DD-RSH-CAM predicts that Ti on Al's site in InAl3P4 (P-43m) (an ordered alloy) has a distance from the Ti atom to its nearest neighbour, P (charge +1) of 2.39 Å, a displacement of the Ti atom from the lattice site (charge +1) of 0.01 Å, a distance from the Ti atom to its nearest neighbour, P (charge 0) of 2.46 Å, a displacement of the Ti atom from the lattice site (charge 0) of 0.01 Å, a distance from the Ti atom to its nearest neighbour, P (charge -1) of 2.51 Å and a displacement of the Ti atom from the lattice site (charge -1) of 0.01 Å.